With r²SCAN+rVV10, we obtain for rhombohedral Pd2Fe3Ni2 (R3m) a density of states N(E) averaged over approximately EF ± 0.2 eV of 0.877 states/eV per atom, a spin polarisation in the vicinity of the Fermi level of -67.81 % and a largest local magnetic moment (spin contribution) of 3.126 μ_B.

Calculations on orthorhombic SrIrIn2 (Cmcm) with r²SCAN yield a cell volume per atom of 24.3 A^3/atom.

Calculations on Pb2ZrO6 (P-3m1) with LDA yield a theoretical Eg (direct) of 0.632 eV.

Calculations on rhombohedral Hf3NbC2N2 (R3m) with SCAN+rVV10 (remark: doubtful: it includes the strain energy of another functional's geometry) yield a heat of formation of -1.45 eV atom⁻¹.

With TPSS, we obtain for NiAs-type AlAs (P63/mmc) a theoretical band gap Eg of 0.00 eV. Measurements on AlAs (zinc blende, F-43m) find a band gap of 2.2 eV (300 K).

With optB88-vdW, we obtain for SiSe2 (P-3m1) (on the lattice of SiS2) (remark: doubtful: the gap is so narrow that the bands may be crossed or inverted) a theoretical Eg (direct) of 1.210 eV.

With TPSS, we obtain for tetragonal HfTa3Mo4 (P4/mmm) (remark: doubtful: it includes the strain energy of another functional's geometry) a heat of formation of -0.13 eV atom⁻¹.

Calculations on cubic BaSb (Fm-3m) with r²SCAN yield a cell volume per atom of 44.5 A^3/atom.

With B3LYP, we obtain for orthorhombic CuAgSb2Se4 (Pmn21) (on the lattice of CuAgSb2S4) a theoretical band gap Eg of 1.45 eV.

With PBEsol+D3(BJ), we obtain for C22H18O2 (P-1) (at 0.5 GPa) (remark: doubtful) a hole conductivity effective mass (directional harmonic mean) of 4.041 m0.

With rev-vdW-DF2, we obtain for TaW3Se8 (Imm2) (+1.5% uniaxial strain along [100], other dimensions held) a density of states N(E) averaged over approximately EF ± 0.4 eV of 0.302 states/eV per atom, a total energy per atom referenced to zero strain of 2.408 meV atom⁻¹ and a tension-positive uniaxial stress of 2.567 GPa.

With PBEsol, we obtain for rhombohedral Pb2SnCdTe4 (R-3m) a cell volume per atom of 31.2 A^3/atom.

With PET-OMat-S (machine-learned potential), we obtain for orthorhombic PtNi7 (Cmmm) a heat of formation of -0.03 eV atom⁻¹.

With PBEsol, we obtain for Ir3Co4 (R3m) (+2% uniaxial strain along [1-100]) a density of states N(E) averaged over approximately EF ± 0.2 eV of 1.199 states/eV per atom, a spin polarisation in the vicinity of the Fermi level of -28.64 %, a largest local magnetic moment (spin contribution) of 1.784 μ_B, a total energy per atom referenced to zero strain of 7.001 meV atom⁻¹ and a tension-positive uniaxial stress of 8.992 GPa.

With WC, we obtain for RuFe2AlC (P4/mmm) (spins parallel) a magnetic moment of 0.33 μ_B/atom.

Calculations on trigonal Mg2BeCd3Se6 (P3m1) with r²SCAN yield a hole conductivity effective mass (directional harmonic mean) of 0.414 m0.